First-principles data

LaB2N3 (P21), (001) surface by r2SCAN meta-GGA => E_surf 1.17 J/m^2
ordered MgSe0.5S0.5 (P-4m2, tetragonal), (113) face by r2SCAN meta-GGA => E_surf 0.76 J/m^2
GeBrCl (P3m1), (0001) surface by r2SCAN meta-GGA => E_surf 0.03 J/m^2
Ga2HfS4 (P3m1, trigonal), (10-16) face by r2SCAN+rVV10 (remark: may be polar) => E_surf 0.71 J/m^2
Hf3CoIr2Bi3 (Imm2, orthorhombic), (001) face, no spin by r2SCAN meta-GGA (remark: may be polar) => E_surf 1.71 J/m^2
CuHg2GaTe4 (Pmn2_1, orthorhombic), (110) face by r2SCAN+rVV10 => E_surf 0.27 J/m^2
Sc2O2S (P-3m1, trigonal), (0001) face by r2SCAN meta-GGA => E_surf 1.01 J/m^2
Zn2GeO4 (R-3, rhombohedral), (10-10) face by r2SCAN meta-GGA => E_surf 1.12 J/m^2
SiC (Pbca, orthorhombic), (100) face by r2SCAN meta-GGA => E_surf 2.57 J/m^2 [experiment: SiC (phase not stated): mean surface energy 2.8 J/m² (ceramic)]
MgSn6Ge7Te14 (R3), (3-1-24) surface by r2SCAN+rVV10 => E_surf 0.37 J/m^2
LiBaAgSiTe4 (I-4, tetragonal), (100) face by r2SCAN meta-GGA => E_surf 0.27 J/m^2
TaNbFeOsSb2 (Pmm2, orthorhombic), (102) face, no spin by r2SCAN meta-GGA (remark: may be polar) => E_surf 2.29 J/m^2
K2GeH2 (P-1, triclinic), (001) face by r2SCAN meta-GGA => E_surf 0.10 J/m^2
Ta6C5 (R-3m, rhombohedral), (01-18) face by r2SCAN+D4 => E_surf 2.55 J/m^2
CaNiGa3 (Pm-3m), (100) surface, no spin by r2SCAN meta-GGA => E_surf 0.64 J/m^2
TiFeRuSi (F-43m), (110) surface, no spin by r2SCAN meta-GGA => E_surf 2.78 J/m^2